First-principles data

compound & symmetry & case & functional & remark & result \\
\hline
RhAl & Pm3̄m, #221 & vacancy-mediated vanadium diffusion, on Al's site, paired with a vacancy of Al, rich limits set by the pure elements or spontaneous vacancies, ignoring other compounds & r²SCAN & this method missed its lab check; diffusion in real samples may be far faster & Rh-rich activation energy for diffusion via equilibrium vacancies 2.81 eV; Al-rich activation energy for diffusion via equilibrium vacancies 4.59 eV \\
MgZnO₂:W (space group Pmc2₁) with W substituting 12.5% of Zn, [W_Zn] = 2.6×10²¹ cm⁻³ & - & ordered alloy, periodic array of neutral dopants, at the undoped r2SCAN lattice, site symmetry m, no spin-orbit coupling & LAK on r2SCAN geometries & not checked against measurements; the host is distorted throughout the cell; another form is close in energy, and other methods may prefer it; the valence band edge is ill-defined & mean energy of the second-lowest minority-spin W d level in the conduction band above the valence band edge 7.50 eV; energy of the bottom of the second-lowest minority-spin tungsten d level in the conduction band above the valence-band maximum 6.41 eV; top of the second-lowest minority-spin W d state within the conduction band, measured from the VBM 9.03 eV; occupation of the second-lowest minority-spin W d level in the CB 0.0 %; localisation on W of the next-to-lowest minority-spin W d level in the conduction band 35 % \\
nitrogen substituting for oxygen together with added hydrogen near the amorphous Al₂O₃/amorphous In₃GaZn₂O₈ interface & - & 0.1 Å into the amorphous In3GaZn2O8 from interface 1 & HSE06 & one site in one model; the passivant doesn't stay bonded at the defect; its depth differs with its charge; this method missed its lab check & A_iso(14N) of the atom with the highest spin population, q = +4 30.0 MHz \\
gaseous InBr3 & - & name: indium tribromide & binary-encounter-Bethe (BEB) theory on G0W0 levels//ωB97X-D3(BJ) & not checked against measurements & electron ionization (EI) cross-section peak energy 64 eV \\
bare Cu2O(111) & - & reaction TiCl4 → TiCl3* + Cl* (dissociative adsorption), 1.24 nm² cell & HSE06-D3(BJ)//r2SCAN+rVV10 & other bonds change too & theoretical final-state thin-slab band gap (products adsorbed, surface states included) 1.08 eV \\
one Co adatom on strained Ni(111) (ε_xx = ε_yy = +1.5%) & - & - & transition-state theory on RPBE & not checked against measurements; only a scale, as the barrier is under 3 kT & jump rate per path along the easiest diffusion direction at 250 °C 2.5e+11 s⁻¹; jump rate per path along the easiest diffusion direction at 400 °C 4.2e+11 s⁻¹ \\
Ta₂N & P3̄1m, #162 & Na_Ta & r²SCAN & not checked against measurements & solution energy of Na relative to bulk Na and bulk Ta 2.32 eV \\
adsorbed MoF₆ on tetragonal MoSi₂(112) (Si termination, 6.5 Cl/nm² preadsorbed) & - & 1.24 nm² cell & r2SCAN+rVV10//rev-vdW-DF2 & the same calculation in rev-vdW-DF2 missed its lab check on clean surfaces; the surface itself rearranges; the layer rearranges into a higher form than its reference, and a lower one may exist; may include a further rebuilding of the surface & surface binding energy of the adsorbate, E_b (negative if bound) -1.46 eV \\
a-GeO₂ & - & reaction Ge-O + HCl → Ge-Cl + H-O of one molecule with one Ge-O bond, at one 1.74 Å bond picked as typical, with the attacked Ge bonded to 4 O, and the leaving O to 2 Ge at an angle of 126° to the bond & r2SCAN+rVV10 & not checked against measurements; a learned potential made the glass & initial-state energy (molecule next to the bond) referenced to the free gas and the bare glass -0.21 eV \\
a-InGaO (In:Ga = 2:1) & - & O atom (bonded to 4 In; 3.90 Å from the defect) at interstitial H (charge +1; as a hydroxyl; nearest metals In at 2.5 Å, In at 2.6 Å, Ga at 2.6 Å, In at 3.0 Å and In at 3.3 Å) & r²SCAN & not checked against measurements; a learned potential made the glass; without the cell's charged background, about 0.2 eV higher per unit of positive charge; with the core hole its sign may differ & initial-state O 1s binding energy relative to the average for oxygen in the defect-free film 0.74 eV; defect-induced initial-state shift in the O 1s binding energy of the same atom 0.05 eV \\
SiGe:Mg (F-43m, [Mg] = 1.5×10²¹ cm⁻³, 6.25% of the Si sublattice) & - & ordered alloy, periodic array of neutral dopants, at the undoped r2SCAN lattice, no spin-orbit coupling & TASK on r2SCAN geometries & the same calculation in HSE06 missed its lab check & theoretical change in E_g on adding as many holes to the undoped host in jellium 0.070 eV; optical effective mass of the undoped host with the same number of holes in a jellium background 0.367 m_e; unscreened plasma frequency ħω_p (undoped host, same hole density, compensating jellium) 3.32 eV \\
aqueous Si-N bond scission in Si(SiH₃)₃-NHSiH₃, a silicon-rich nitride cluster, by HF & - & 3 further explicit waters, etchant at 1 mol/L, associative path & PBE0-D3(BJ)/SMD//B3LYP-D4 & this method missed its lab check; ωB97M-V's Si-N barriers are far below those from measured etch rates & Gibbs free energy of activation ΔG‡ at 25 °C for the greatest climb from the reactants or any previously reached minimum 62.8 kJ/mol; log10 of the reaction rate per bond in 1/s from the Eyring equation at 25 °C with 1 M etchant 1.8 \\
clean W(110) & - & C atom (in C3NiO3; bonded to O and Ni, and to 3 W of the surface; one of 2 alike) of the adsorbed product of the step Ni(CO)4 → Ni(CO)3* + CO*, coverage 0.88 per nm² & RPBE ΔSCF on r2SCAN+rVV10 geometries & its lab check passed, but had no case like this; the product may have lower forms & C 1s BE (vs. E_F, one-point calibration to experiment) 284.65 eV \\
wurtzite GaN co-doped with Ca (12.5% of cation sites) and Ge (12.5% of cation sites) & - & stress-free, one quasi-random Ga36Ca6Ge6N48 cell & r²SCAN & not checked against measurements & static dielectric constant perpendicular to c at fixed strain 10.51; low-frequency dielectric constant for E ∥ c, clamped cell 11.27 \\
diamond cubic Si & Fd3̄m, #227 & Cᵢ-Pt_Si associate, net spin 0 μB at charge 0 and 1 μB at charge -1, in a metastable form at charge -1 & DD-r2SCAN + one-dimensional multiphonon theory with HSE06 coupling & the same atoms are lower as another defect; the spin is unsure; from an extrapolated curve; other routes probably dominate; such values missed their lab check badly, and real capture can be far faster & σ_n(T = 300 K) for direct multiphonon capture of an electron at a defect of charge 0 1.8e-20 cm² \\
CoSi2 & Fm-3m & added Sb atom, having taken the site of one Si, which it pushed off & r2SCAN + defect scattering theory & not checked against measurements; less reliable, as a host atom has left its site; probably only metastable against splitting into two defects & dilute-limit defect resistivity per at.% 15.9 μΩ cm per at.% \\
amorphous In-Ga-Zn oxide (In:Ga:Zn = 1:1:2) & - & H atom (neighbours In at 1.73 Å (which has 5 O); nearest O at 2.55 and 2.68 Å) at an O vacancy holding two H (charge 0; as two H on metals; the missing O was bonded to 2 In and 2 Zn; nearest metals Zn at 1.8 Å, In at 2.2 Å, In at 2.4 Å, Zn at 2.6 Å and Ga at 3.3 Å) & HSE06 on r2SCAN geometries & such values missed their lab check, which had only other elements; a learned potential made the glass & quadrupolar coupling C_Q(²H) 0.060 MHz; quadrupolar asymmetry 0.04 \\
MgO & Fm3̄m, #225 & Li_Mg-Ga_Mg associate, charge +1, spin 1/2, about Cs symmetry, nucleus: O with 6 Mg at 2.07 to 2.13 Å, 2.94 Å from the atom with the most spin, mean of 2 alike & r2SCAN on HSE06 geometries & HSE06, which gave the structure, may spread the hole too far & ¹⁷O quadrupolar coupling constant C_Q -0.63 MHz; integrated spin magnetization in the atom's Voronoi volume 0.031 electrons \\
gaseous YF2 & - & name: yttrium difluoride & binary-encounter-Bethe (BEB) theory on G0W0 levels//ωB97X-D3(BJ) & not checked against measurements & 8 eV total electron ionisation (EI) cross-section 0.444 Å²; 10 eV total electron ionisation (EI) cross-section 1.02 Å²; 12 eV total electron ionisation (EI) cross-section 1.46 Å²; 15 eV total electron ionisation (EI) cross-section 2.06 Å²; 20 eV total electron ionisation (EI) cross-section 3.42 Å²; 30 eV total electron ionisation (EI) cross-section 5.05 Å² \\
near-interface Si dangling bond (back bonds: 2 Si, 1 O) in HfSiO₄ on Si(001) & - & 0.7 Å into the Si from interface 1, the upper (001) face of Si against HfSiO4, total charge 0, reaction: Si-H + H′2 → Si-H′ + HH′ & RPBE + transition-state theory with a kT/h prefactor & one path at one site in one model; the same calculation in HSE06 missed its lab check & lg(k_f/s⁻¹), ZPE-corrected, at 125 °C -12.4; lg(k_f/s⁻¹), ZPE-corrected, at 400 °C -1.8 \\
ordered Mg₀.₁₂₅Zn₀.₈₇₅Se & F4̄3m, #216 & Ni_Mg, an ordered alloy & r²SCAN & - & nearest-neighbour distance d_NN of Ni (neighbour: Se), charge +1 2.37 Å; magnitude of the Ni displacement from its lattice site for defect charge +1 0.03 Å; nearest-neighbour distance d_NN of Ni (neighbour: Se), charge 0 2.40 Å; magnitude of the Ni displacement from its lattice site for defect charge 0 0.09 Å; nearest-neighbour distance d_NN of Ni (neighbour: Se), charge -1 2.38 Å; magnitude of the Ni displacement from its lattice site for defect charge -1 0.07 Å \\
low-density amorphous SiO₂ & - & reaction Si-O + HCl → Si-Cl + H-O of one molecule with one Si-O bond, lowest found in a search over such bonds & r2SCAN on r2SCAN+rVV10 geometries & barely checked against measurements; the glass is a bond-switching model; probably about 0.2 eV too low, to judge by coupled cluster on molecules; the attacked bond doesn't fully break & transition-state energy relative to the gas-phase molecule and pristine glass 0.80 eV \\
TaAs & I4₁md, #109 & free-standing 0.59 nm thick (001) film, 4 atomic layers, unlike faces with the top one Ta-terminated, with 8.4 N atoms/nm² adsorbed in an ordered layer on the top face & PBEsol on rescaled r2SCAN geometries & not checked against measurements & E_ads per N atom (vs. ½ N₂, negative = exothermic, ZPE excluded) -1.54 eV \\
non-crystalline Al₂O₃ carrying 7.2 OH per nm² of surface & - & C atom (in C12H31MoN4; bonded to 3 H and C; one of 6 alike) of reacted Mo(NtBu)2(NMe2)2 (turned into C12H31MoN4 (with H from the slab, on O)), coverage 0.45 per nm² & r2SCAN+rVV10 & one small patch, and a learned potential made the glass; the surface is metastable, as it has a lower form; other products may be lower & C-H bond distance 1.09 Å; length of the C–C bond 1.53 Å; vertical offset Δz from the highest non-H atom of the pre-adsorption surface 4.3 Å \\